Computed values

Formula, Symmetry, Case, Theory, Remark, Electron band mass [mₑ], lab value
InGaN2, "Pmn2_1, No. 31", -, DFT (PBE), -, 0.05, -
Ba8As4OH2, "I4/mmm, No. 139", -, DFT (r2SCAN), -, 0.29, -
ZnGe3O7, C2, -, vdW-DF-cx, -, 0.26, -
PbZrN2, "P4/nmm, No. 129", -, DFT (r2SCAN), -, 0.24, -
ScAlO3, "R3m, No. 160", "ε_[11-20] = +2%, uniaxial", rev-vdW-DF2, doubtful, 1.68, -
NaTaSO2, "P4/mmm, No. 123", -, PW91, -, 0.25, -
Zn5S3SeTe, "Imm2, No. 44", -1.5% equibiaxial strain in (001), DFT (r2SCAN), -, 0.16, -
wurtzite BN, -, -, DFT (PBE), -, 0.42, -
BaPbZr2O6, "I4mm, No. 107", -, DFT-LDA, doubtful, 0.57, -
21R-SiC, R3m, "+1.5% uniaxial strain along [0001], other dimensions held", GFN1-xTB (tight binding), -, 0.58, unstrained SiC (phase not stated): electron mass 0.6 m_e
ScGaZnO4, "R3m, No. 160", -, DFT (r2SCAN), -, 0.36, -
CdPbO2, "P4mm, No. 99", -, LDA (VWN), -, 0.68, -
K3CuCr2O8, P-3m1, -, DFT (PBEsol), -, 2.24, -
Cs2Ge2Cl3Br3, "P-4m2, No. 115", -, DFT (PBEsol), -, 0.16, -
AgCrS2, "R3m, No. 160", "ε_[1-100] = -0.75%, uniaxial", DFT (PBEsol), doubtful, 0.59, -
AlB2N3, "Cmc2_1, No. 36", -, DFT (PBE), -, 0.88, -